First-principles data

Ni(111) (clean surface), ordered monolayer of the carboxylic acid C13H23F3O2 (R-COOH → RCOO* + ½ H2, R = 12,12,12-trifluorododecyl); BEEF-vdW on rev-vdW-DF2 geometries (remark: not checked against measurements; a small difference, which magnifies errors); reaction energy per added molecule (on going from 3.21 to 3.85 per nm², negative if favourable): -0.6 eV; reaction energy per added molecule (on going from 3.85 to 4.81 per nm², negative if favourable): -1.4 eV
Pt(111) (clean surface), ordered monolayer of the amine C8H19N (R-NH2 → RNH2*, R = octyl); r2SCAN+rVV10 on rev-vdW-DF2 geometries (remark: not checked against measurements; a small difference, which magnifies errors); reaction energy per added molecule (on going from 3.75 to 4.28 per nm², negative if favourable): -1.0 eV; reaction energy per added molecule (on going from 4.28 to 5.00 per nm², negative if favourable): -1.0 eV
bare ZnO(10$\bar{1}$0) in the wurtzite structure, ordered monolayer of the sulfonic acid C18H38O3S (R-SO3H → RSO3* + H*, R = octadecyl, H* on a surface anion); BEEF-vdW on rev-vdW-DF2 geometries (remark: not checked against measurements; a small difference, which magnifies errors); reaction energy per added molecule (on going from 2.39 to 2.98 per nm², negative if favourable): -4.0 eV; reaction energy per added molecule (on going from 2.98 to 3.98 per nm², negative if favourable): -2.9 eV
bare monoclinic ZrO$_2$($\bar{1}$11) substrate, ordered monolayer of the carboxylic acid C8H8O2 (R-COOH → RCOO* + H*, R = benzyl, H* on a surface anion); rev-vdW-DF2 (remark: not checked against measurements; a small difference, which magnifies errors); reaction energy per added molecule (on going from 2.25 to 4.51 per nm², negative if favourable): -1.4 eV
Ir(111) (clean surface), ordered monolayer of the sulfonic acid C12H26O3S (R-SO3H → RSO3* + ½ H2, R = dodecyl); BEEF-vdW on rev-vdW-DF2 geometries (remark: not checked against measurements; a thicker slab probably binds a little more strongly; a small difference, which magnifies errors); reaction energy per added molecule (on going from 3.93 to 4.49 per nm², negative if favourable): -0.8 eV; reaction energy per added molecule (on going from 4.49 to 5.24 per nm², negative if favourable): 1.2 eV
bare rutile TiO2(110), ordered monolayer of the sulfonic acid C12H26O3S (R-SO3H → RSO3* + H*, R = dodecyl, H* on a surface anion); rev-vdW-DF2 (remark: not checked against measurements; sensitive to the slab's thickness; a small difference, which magnifies errors; at one density or more, not every molecule is bonded to the surface; at one density or more, protons moved, so the layer isn't quite the equation's product); reaction energy per added molecule (on going from 3.49 to 5.23 per nm², negative if favourable): -1.5 eV
Cu(110) (clean surface), ordered monolayer of the thiol C4H10S (R-SH → RS* + ½ H2, R = butyl); rev-vdW-DF2 (remark: not checked against measurements; without the metal adatoms that real thiolates bind; a thicker slab binds a little more weakly; a small difference, which magnifies errors); reaction energy per added molecule (on going from 3.72 to 4.46 per nm², negative if favourable): -2.3 eV; reaction energy per added molecule (on going from 4.46 to 5.58 per nm², negative if favourable): -1.6 eV
clean (100) facet of MgO, ordered monolayer of the sulfonic acid C12H26O3S (R-SO3H → RSO3* + H*, R = dodecyl, H* on a surface anion); optB88-vdW on rev-vdW-DF2 geometries (remark: not checked against measurements; a small difference, which magnifies errors); reaction energy per added molecule (on going from 3.25 to 3.79 per nm², negative if favourable): -1.8 eV; reaction energy per added molecule (on going from 3.79 to 4.55 per nm², negative if favourable): -4.9 eV
Rh(111) (clean surface), ordered monolayer of the thiol C7H8S (R-SH → RS* + ½ H2, R = benzyl); optB88-vdW on rev-vdW-DF2 geometries (remark: not checked against measurements; a small difference, which magnifies errors); reaction energy per added molecule (on going from 3.22 to 4.02 per nm², negative if favourable): -2.4 eV; reaction energy per added molecule (on going from 4.02 to 4.60 per nm², negative if favourable): -1.0 eV
clean (110) facet of RuAl, ordered monolayer of the carboxylic acid C12H24O3 (R-COOH → RCOO* + ½ H2, R = 11-hydroxyundecyl); r2SCAN+rVV10 on rev-vdW-DF2 geometries (remark: not checked against measurements; r2SCAN+rVV10's magnetism here may be an artefact; a small difference, which magnifies errors); reaction energy per added molecule (on going from 3.19 to 3.99 per nm², negative if favourable): -2.5 eV; reaction energy per added molecule (on going from 3.99 to 5.32 per nm², negative if favourable): -3.1 eV
clean (110) facet of RuO$_2$, ordered monolayer of the sulfonic acid C6H6O3S (R-SO3H → RSO3* + H*, R = phenyl, H* on a surface anion); optB88-vdW on rev-vdW-DF2 geometries (remark: not checked against measurements; r2SCAN+rVV10's magnetism here may be an artefact; a small difference, which magnifies errors; at one density or more, without spin, though the layer may be magnetic); reaction energy per added molecule (on going from 2.55 to 3.40 per nm², negative if favourable): -1.6 eV
bare rutile GeO$_2$(110), ordered monolayer of the carboxylic acid C13H26O2 (R-COOH → RCOO* + H*, R = dodecyl, H* on a surface anion); r2SCAN+rVV10 on rev-vdW-DF2 geometries (remark: not checked against measurements; sensitive to the slab's thickness; a small difference, which magnifies errors; at one density or more, protons moved, so the layer isn't quite the equation's product); reaction energy per added molecule (on going from 3.74 to 4.20 per nm², negative if favourable): -1.3 eV
bare Ag(111), ordered monolayer of the carboxylic acid C7H6O2 (R-COOH → RCOO* + ½ H2, R = phenyl); BEEF-vdW on rev-vdW-DF2 geometries (remark: not checked against measurements; a small difference, which magnifies errors); reaction energy per added molecule (on going from 3.47 to 3.97 per nm², negative if favourable): -0.4 eV; reaction energy per added molecule (on going from 3.97 to 4.63 per nm², negative if favourable): -0.9 eV
clean (110) facet of NiAl, ordered monolayer of the phosphonic acid C6H7O3P (R-PO(OH)2 → RPO3* + H2, R = phenyl); optB88-vdW on rev-vdW-DF2 geometries (remark: not checked against measurements; a small difference, which magnifies errors; at one density or more, the molecules pull a cation off the surface, and may etch it); reaction energy per added molecule (on going from 3.46 to 4.33 per nm², negative if favourable): -0.4 eV
bare WC(0001), ending in W, ordered monolayer of the thiol C18H38S (R-SH → RS* + ½ H2, R = octadecyl); optB88-vdW on rev-vdW-DF2 geometries (remark: not checked against measurements; a small difference, which magnifies errors); reaction energy per added molecule (on going from 3.90 to 4.55 per nm², negative if favourable): -4.1 eV; reaction energy per added molecule (on going from 4.55 to 5.47 per nm², negative if favourable): -2.8 eV
bare Al(111), ordered monolayer of the alkyne C8H6 (R-C≡CH → RCC* + ½ H2, R = phenyl); rev-vdW-DF2 (remark: not checked against measurements; a thicker slab binds a little more weakly; a small difference, which magnifies errors); reaction energy per added molecule (on going from 3.63 to 4.15 per nm², negative if favourable): -2.0 eV; reaction energy per added molecule (on going from 4.15 to 4.84 per nm², negative if favourable): -0.2 eV
bare β-Ga2O3(010), ordered monolayer of the amine C6H7N (R-NH2 → RNH2*, R = phenyl); optB88-vdW on rev-vdW-DF2 geometries (remark: not checked against measurements; the uncoated surface has a lower, rebuilt form; a small difference, which magnifies errors); reaction energy per added molecule (on going from 1.46 to 2.91 per nm², negative if favourable): -1.8 eV; reaction energy per added molecule (on going from 2.91 to 4.37 per nm², negative if favourable): -1.7 eV
Au(111) (clean surface), ordered monolayer of the phosphonic acid C12H24F3O3P (R-PO(OH)2 → RPO3H* + ½ H2, R = 12,12,12-trifluorododecyl); rev-vdW-DF2 (remark: not checked against measurements; without the herringbone reconstruction; a small difference, which magnifies errors); reaction energy per added molecule (on going from 3.43 to 3.92 per nm², negative if favourable): -1.3 eV; reaction energy per added molecule (on going from 3.92 to 4.58 per nm², negative if favourable): -1.7 eV
clean (10$\bar{1}$0) facet of GaN, ordered monolayer of the carboxylic acid C8H8O2 (R-COOH → RCOO* + H*, R = benzyl, H* on a surface anion); r2SCAN+rVV10 on rev-vdW-DF2 geometries (remark: not checked against measurements; a small difference, which magnifies errors); reaction energy per added molecule (on going from 2.43 to 3.04 per nm², negative if favourable): -3.9 eV; reaction energy per added molecule (on going from 3.04 to 4.06 per nm², negative if favourable): -2.6 eV
clean (100) facet of ZrN, ordered monolayer of the amine C12H27N (R-NH2 → RNH2*, R = dodecyl); r2SCAN+rVV10 on rev-vdW-DF2 geometries (remark: not checked against measurements; a small difference, which magnifies errors); reaction energy per added molecule (on going from 3.18 to 3.82 per nm², negative if favourable): -1.8 eV; reaction energy per added molecule (on going from 3.82 to 4.77 per nm², negative if favourable): -1.4 eV
bare monoclinic HfO$_2$(001) substrate, ordered monolayer of the phosphonic acid C6H2F5O3P (R-PO(OH)2 → RPO3H* + H*, R = pentafluorophenyl, H* on a surface anion); optB88-vdW on rev-vdW-DF2 geometries (remark: not checked against measurements; the surface may rebuild to a lower form; a small difference, which magnifies errors; at one density or more, protons moved, so the layer isn't quite the equation's product; at one density or more, includes a rearrangement of the surface); reaction energy per added molecule (on going from 2.53 to 3.79 per nm², negative if favourable): -2.9 eV
Co(0001) (clean surface), ordered monolayer of the sulfonic acid C10H5F17O3S (R-SO3H → RSO3* + ½ H2, R = 1H,1H,2H,2H-perfluorodecyl); BEEF-vdW on rev-vdW-DF2 geometries (remark: not checked against measurements; a small difference, which magnifies errors); reaction energy per added molecule (on going from 2.72 to 3.17 per nm², negative if favourable): -1.3 eV; reaction energy per added molecule (on going from 3.17 to 3.81 per nm², negative if favourable): -1.7 eV
Ta(110) (clean surface), ordered monolayer of the thiol C11H22S (R-SH → RS* + ½ H2, R = undec-10-enyl); BEEF-vdW on rev-vdW-DF2 geometries (remark: not checked against measurements; a small difference, which magnifies errors); reaction energy per added molecule (on going from 3.72 to 4.35 per nm², negative if favourable): -3.2 eV; reaction energy per added molecule (on going from 4.35 to 5.21 per nm², negative if favourable): -0.8 eV
clean (111) facet of Cu$_2$O, ordered monolayer of the phosphonic acid C2H7O3P (R-PO(OH)2 → RPO3H* + H*, R = ethyl, H* on a surface anion); BEEF-vdW on rev-vdW-DF2 geometries (remark: not checked against measurements; a non-stoichiometric surface may be more stable; a small difference, which magnifies errors; at one density or more, not every molecule is bonded to the surface; at one density or more, protons moved, so the layer isn't quite the equation's product; at one density or more, includes a rearrangement of the surface); reaction energy per added molecule (on going from 3.23 to 4.84 per nm², negative if favourable): -0.8 eV